Simulation summary

- tetragonal MgScY2 (space group P4mm, no. 99): r²SCAN+SOC density of states within about 0.2 eV of the Fermi level 1.369 states/eV per atom, mean Fermi velocity 1.957 10⁵ m/s
- Sr2TiRuO6 (space group I4/m), at 5 GPa: r2SCAN density of states within about 0.2 eV of the Fermi level 0.206 states/eV per atom, spin polarisation near the Fermi level -100 %, largest spin moment on one atom 1.238 μB
- tetragonal ZrCuP2 (space group P4/nmm, no. 129): vdW-DF-cx (remark: doubtful: the average over energy may be far from the value at the Fermi level itself, and can even change the other way) density of states within about 0.2 eV of the Fermi level 0.333 states/eV per atom
- tetragonal CuAg2Mg (space group I4/mmm, no. 139), -1.2% (110) biaxial strain: HSE12s density of states within about 0.2 eV of the Fermi level 0.245 states/eV per atom, mean Fermi velocity 14.90 10⁵ m/s, energy relative to the unstrained cell 2.128 meV/atom, mean in-plane stress, positive in tension -1.676 GPa